HfSn2 [Fddd]; r2SCAN+rVV10; mass density: 10.44 g/cm³; energy above the lowest-energy combination of other phases: 5 meV atom⁻¹; E_coh: 4.86 eV atom⁻¹; total density of states (TDOS) at EF: 0.34 per eV per atom
CuBe4AlO6 [R-3m]; r2SCAN+U; mass density: 3.94 g/cm³; energy above the lowest-energy combination of other phases: 6 meV atom⁻¹
monoclinic In2TeS2 [Cm]; r2SCAN+rVV10; mass density: 5.53 g/cm³; energy above the lowest-energy combination of other phases: 98 meV atom⁻¹; E_coh: 3.35 eV atom⁻¹; total density of states (TDOS) at EF: 0.10 per eV per atom
orthorhombic ZnPd [Pnma]; r2SCAN; mass density: 10.03 g/cm³; energy above the lowest-energy combination of other phases: 105 meV atom⁻¹; E_coh: 3.28 eV atom⁻¹; total density of states (TDOS) at EF: 0.32 per eV per atom
La9C56 [C2/m]; r2SCAN+rVV10; mass density: 4.05 g/cm³; energy above the lowest-energy combination of other phases: 27 meV atom⁻¹; E_coh: 7.36 eV atom⁻¹; total density of states (TDOS) at EF: 0.24 per eV per atom
orthorhombic GaIn3N4 [Pmn21]; r2SCAN; mass density: 6.76 g/cm³; energy above the lowest-energy combination of other phases: 15 meV atom⁻¹; E_coh: 3.86 eV atom⁻¹
trigonal HfMgN2 [P3m1]; r2SCAN; mass density: 7.71 g/cm³; energy above the lowest-energy combination of other phases: 109 meV atom⁻¹; E_coh: 5.98 eV atom⁻¹
rhombohedral CdBi6Y7Pb2Te24 [R3m]; r2SCAN+rVV10; mass density: 6.56 g/cm³; energy above the lowest-energy combination of other phases: 86 meV atom⁻¹; E_coh: 3.66 eV atom⁻¹; total density of states (TDOS) at EF: 0.48 per eV per atom